Computed values

According to GGA-PBEsol, FeCoPdMn intermetallic (I$\bar{4}$m2) has a volume of 12.1 Å³/atom. At the MN15-L level, ZrTi3B2 (P-1) (+1.5% biaxial strain in the (100) plane) shows a density of states within about 0.4 eV of the Fermi level of 0.668 states/eV per atom.